## PtV4N3 [P63/mmc]
r2SCAN meta-GGA results
enthalpy of formation: -1.0 eV/atom

## AlAuO6W [No. 14]
r2SCAN meta-GGA results
enthalpy of formation: -1.9 eV/atom